[DD-r²SCAN] alpha-quartz SiO2 (space group P3221), As on Si's site, net spin 1 μB at charge 0 and 0 μB at charge -1 (remark: one charge is never the lowest (negative U)): transition level ε(0/−) measured from the VBM = 6.19 eV, transition level ε(0/−) measured down from the CBM = 4.39 eV